Q: What does hybrid DFT (HSE06) give for Cs₂NiPdCoS₄ (C2/m, monoclinic)?
A: The formation energy per atom is -0.95 eV/atom.